- Hacac adsorbed on Al/Ru-terminated RuAl(110), Hacac: acetylacetone (enol): rev-vdW-DF2 shortest bond from adsorbate C to surface Ru 2.11 Å, shortest bond from adsorbate O to surface Al 1.99 Å, shortest bond from adsorbate O to surface Ru 2.21 Å, longest C-C bond length within the adsorbate 1.51 Å, longest C-O bond length within the adsorbate 1.47 Å
- CO adsorbed on bare Ru(10-10), coverage 1.09 per nm², intact: vdW-DF2 shortest bond from adsorbate C to surface Ru 1.92 Å